Calculated properties

low-cristobalite SiO₂(101) carrying 4.9 single (non-geminal) silanols per nm², reaction O-H* + SiMe3(NMe2) → O-SiMe3* + HNMe2 (SiMe3(NMe2) = (dimethylamino)trimethylsilane), 1.63 nm² surface unit cell, gas-phase pressure of 10 Pa
functional: transition-state theory on r²SCAN+rVV10
remark: this method missed its lab check on sticking probabilities
Arrhenius activation energy of the reaction from the adsorbed state (250 °C): 0.66 eV
log10 of the prefactor of the reaction from the adsorbed state in s⁻¹ (250 °C): 11.4
log10 of the rate constant of the reaction from the adsorbed state in s⁻¹ (250 °C): 5.0
log10 of the reverse rate constant in s⁻¹ (250 °C): 3.1
log10 of the reaction probability per collision (250 °C): -4.0